Calculated properties

| Compound | Space group | Theory | ⟨dNN⟩ (S site, 3-fold coordination) [Å] |
|---|---|---|---|
| TaRuS4 | P21/c | DFT-PBE | 2.426 |
| SnMoS4 | #10 | rev-vdW-DF2 | 2.530 |